crystal	symmetry	case	method	remark	result
V4C2InSn	P-6m2	at the lattice parameters of V4C2SnGe	LDA	-	D(E) averaged from about 0.2 eV below to about 0.2 eV above E_F 0.669 states/eV per atom
ZrGaZn2	I4/mmm	-	vdW-DF2	-	D(E) averaged from about 0.2 eV below to about 0.2 eV above E_F 0.584 states/eV per atom; mean Fermi velocity ⟨v_F⟩ 5.291 10⁵ m/s
lutetium(III) selenide	R-3m	at the lattice parameters of Lu2S3	HSE06+D3(BJ)	-	computed VBM–CBM gap 1.8 eV
CeLi2In	P4/mmm	-	HSE06	doubtful: it includes the strain energy of another functional's geometry	ΔE_f -0.1 eV atom⁻¹